DFT results

formula; symmetry; system; functional; remark; result
CaNbO3; Pnma; (100) surface, 5.6 Å film; DFT-HSE06; -; work function 2.8 eV
tetragonal Ba₂HfO₄ (001) surface; I4/mmm; film 13.3 angstroms in thickness; PBE0@PBE; -; calculated smallest direct gap 4.924 eV
hexagonal Sc₃NiAl₃Si₂; P-62m; -; PET-OMat-S (machine-learned potential); -; "elastic constant C44 90.68 GPa; Poisson's ratio (Hill average) 0.221; longitudinal speed of sound in a polycrystal 7.300 km/s; transverse speed of sound in a polycrystal 4.370 km/s; elastic Debye temperature 563.6 K"
trigonal TiNbMo (11-20) surface; P3m1; film 4.5 angstroms in thickness; DFT-PBEsol; -; work function 4.5 eV
titanite-type CaGe₂O₅; C2/c; Co dopant on a Ge site (Co_Ge) (6-fold site), sublattice concentration 1/8; DD-RSH-CAM; -; "calculated gap between filled and empty levels 3.977 eV; net spin moment of the cell 1 μB; largest spin moment on one atom 1.525 μB"
orthorhombic Nb₂VW₉; Immm; -; DFT-r2SCAN; -; formation energy -0.1 eV per atom
tetragonal BaLa₅S₈; I-4; neutral Ba-on-La antisite defect (Ba_La) (site 1 of 2), 28-atom supercell, referenced to the pure elements; DFT (LDA); doubtful: it includes the strain energy of another functional's geometry; formation energy -0.2 eV
tetragonal HfAg₃ (100) surface; P4/nmm; film 8.0 angstroms in thickness; DFT-HSE06; -; density of states within about 0.2 eV of the Fermi level 0.395 states/eV per atom
orthorhombic Sc₄AsTe₃; Cmmm; Sb dopant on an As site (Sb_As), sublattice concentration 1/4; DFT-PBEsol; -; substitution energy 1.0 eV
orthorhombic MgGa₂GeN₄; Amm2; -; DFT-PBEsol; -; median energy of the optical transitions 6.733 eV
tetragonal GdSn₃; P4/mmm; Y dopant on a Gd site (Y_Gd), sublattice concentration 1/8; DFT-PBEsol; -; "density of states within about 0.4 eV of the Fermi level 0.803 states/eV per atom; spin polarisation near the Fermi level -6.41 %; net spin moment of the cell 6.827 μB; largest spin moment on one atom 6.959 μB"
CaY2Te3; -; (010) film, about 9 Å thick, with Pb for the outermost Ca; rMS-RPBEl; -; density of states within about 0.2 eV of the Fermi level 0.666 states/eV per atom
rhombohedral LaRuCo₂; R3m; Ca dopant on a La site (Ca_La), sublattice concentration 1/8; DFT-PBEsol; -; substitution energy 0.8 eV
tetragonal Sc₄AsSe₄; I4/m; -; DFT-HSE06; -; calculated band gap 0.0 eV
HfTi4N4; I4/m; neutral Ti-on-Hf antisite, 36-atom cell; DFT-PBEsol; -; density of states within about 0.4 eV of the Fermi level 0.461 states/eV per atom
tetragonal Zn₂SiO₄; I-42d; Te dopant on a Zn site (Te_Zn), sublattice concentration 1/8; DFT-PBEsol; doubtful: the result may have an error that comes from the set-up or the analysis; mean distance from the doped site to its 4 nearest neighbours 2.312 Å